With DFT-PBEsol, we obtain for rhombohedral ordered KCl0.5Br0.5 in #166 a minimum optical phonon frequency ω_min at the Γ point (imaginary modes negative) of 85.01 1/cm, a one-third of the trace of the high-frequency dielectric tensor of 2.509, a direction-averaged n(0) of 1.584 and a signed birefringence (nε − nω) of -0.003.